First-principles data

compound	symmetry	theory	ρλ along the worst axis [×10⁻¹⁶ Ω m²]
rhombohedral Ti3PdSe6	R-3, rhombohedral	r2SCAN	45.9